Simulation summary

Cs2CaCd2Te4 (C2/m)
functional: WC
directionally averaged hole effective mass (harmonic mean): 0.457 m₀

KRbAg2O4 (Amm2)
functional: PBEsol
remark: doubtful
directionally averaged hole effective mass (harmonic mean): 4.344 m₀

Mg3Y2O6 (R3m)
functional: r2SCAN
remark: doubtful
directionally averaged hole effective mass (harmonic mean): 4.078 m₀

MgZn4Se4Te (Cm)
functional: LDA
directionally averaged hole effective mass (harmonic mean): 0.249 m₀

LiIBr2 (P6_3/mmc)
functional: r2SCAN
directionally averaged hole effective mass (harmonic mean): 1.157 m₀

NaAgHgGeSSe3 (P1)
functional: HSE06
remark: doubtful
directionally averaged hole effective mass (harmonic mean): 1.035 m₀

ordered InSe0.5S2.5 (P1)
functional: r2SCAN+D3(BJ)
directionally averaged hole effective mass (harmonic mean): 1.396 m₀
highest Γ-point phonon frequency of the simulation cell: 474.6 cm⁻¹
alloy formation enthalpy from the P1 parent compounds InSe3 and InS3: -3.113 meV/atom

InGa3Al2N6 (Pmm2)
functional: PBEsol
directionally averaged hole effective mass (harmonic mean): 0.873 m₀
Hill-averaged shear modulus G_H: 97.83 GPa
polycrystalline Young's modulus (Hill): 248.8 GPa
ν (Hill average): 0.271
Vickers hardness (empirical model): 14.77 GPa

Pb2SnZnTe4 (Pm)
functional: MS2
directionally averaged hole effective mass (harmonic mean): 0.365 m₀

Cs2Li3H5 (C2/m)
functional: mTASK
directionally averaged hole effective mass (harmonic mean): 1.343 m₀

YInSTe (R3m)
functional: optPBE-vdW
directionally averaged hole effective mass (harmonic mean): 0.313 m₀

InSiS3 (C2/m)
functional: HSE06+D3(BJ)
directionally averaged hole effective mass (harmonic mean): 1.098 m₀
Hill-averaged shear modulus G_H: 17.34 GPa
polycrystalline Young's modulus (Hill): 45.20 GPa
highest Γ-point phonon frequency of the simulation cell: 614.7 cm⁻¹
ν (Hill average): 0.304